According to DFT-HSE06, H interstitial near the interface between Al2O3 and In-terminated InP(001) (0.7 Å into the amorphous Al2O3 from interface 2, the lower cation-terminated (001) face of InP against Al2O3, bonded to 1 O at charge +1, bonded to 1 In at charge -1) (remark: one site in one model; shallow levels aren't counted; includes a wider rearrangement of the stack; its depth differs with its charge) has a charge state stable throughout the band gap of InP of 1 e.